First-principles data

CsTlI2Br (P4/mmm, #123); DFT-LDA (remark: doubtful: the cell and its end members may not have kept one structure); ΔH_mix relative to CsTlBr3 (Pm-3m) and CsTlI3 (Pm-3m): 2.700 meV per atom
CdZnSe2 (R3m, #160); PBEsol+D3(BJ); volume: 25 Å^3/atom
Pb3Ge2Si (P3m1, #156); DFT (PBEsol); density of states N(E) averaged over approximately EF ± 0.4 eV: 0.156 states/eV per atom
TiHf2Si6 (C222, #21), neutral silicon-on-titanium antisite (Si(Ti)), 36-atom cell; DFT (PBE); density of states N(E) averaged over approximately EF ± 0.4 eV: 0.351 states/eV per atom
(0 0 1)-oriented Sc2AlN3 surface (Cmcm, #63), 8.7 Å film; LAK; electron affinity: 2.5 eV
GaTe, 2D sheet; r2SCAN meta-GGA; electron affinity: 3.8 eV
Au2In3Sn (R3m, #160), neutral gold-on-indium antisite (Au(In)) (site 1 of 3), 24-atom cell, from the pure elements; DFT (PBEsol); formation enthalpy: 0.3 eV
CdHgZnTe3, (010) thin film, about 9 Å thick ({100} on the underlying tetragonal axes), with Se for the outermost Te; HSE06@PBE; theoretical electronic band gap: 1.4 eV
(1 0 0)-oriented Ba4In2S5Te2 surface (P4/mbm, #127), 4.2 Å film; DFT (PBE); mean NN distance: 2.753 Å; film thickness measured between the outermost atomic centers: 2.714 Å; minimum atomic pair distance r_min: 2.459 Å
D022 VPd3 (I4/mmm), (100) surface, 5.7 Å film; DFT (PBEsol); magnetic moment per atom: 0.4 μB/atom
AlN (F-43m), (110) surface, 6.2 Å film; HSE06 hybrid DFT; theoretical electronic band gap: 3.7 eV; vs experiment: bulk AlN (zincblende, F-43m): band gap 5.34 eV
SrMgO4 (P2_1/c, #14); DFT (PBE); theoretical electronic band gap: 2.8 eV
(1 0 0)-oriented FeCoTe2 surface (Imm2, #44), 7.9 Å film; DFT (PBEsol); surface energy σ: 0.8 J m-2
W2MoVS8 (Pmm2), neutral V-on-W antisite (site 1 of 2), 24-atom cell, from the pure elements; DFT-LDA (remark: doubtful: it includes the strain energy of another functional's geometry); formation enthalpy: 0.0 eV
(1 1 0)-oriented 3C-SiC surface, 7.8 Å film, hydrogen-capped; MS2; IP: 5.4 eV
Ti5Ge3 (P6_3/mcm, #193), neutral nitrogen interstitial defect (N(i)), 32-atom cell; DFT (PBEsol); largest displacement of a host atom: 0.129 Å